## Rb3TaNb2O9 [Cm]
r²SCAN results
atomic volume: 14 Å^3/atom

## t-HfO2, at a pressure of 5 GPa
HSE06@PBE results
calculated band-gap energy: 6.5 eV
lab value: HfO2 (phase not stated) at ambient pressure: band gap 5.8 eV (approximate value)